{"compound": "gaseous Ga(SiCl3)Cl2", "system": "name: dichloro(trichlorosilyl)gallium", "method": "ωB97X-D3(BJ)", "r(Ga-Si) [Å]": 2.371, "Ga–Cl interatomic distance (central atom to ligand) [Å]": 2.125, "Cl–Ga–Cl angle [degrees]": 116, "smallest Cl–Ga–Si bond angle [degrees]": 121, "largest chlorine–gallium–silicon bond angle [degrees]": 123}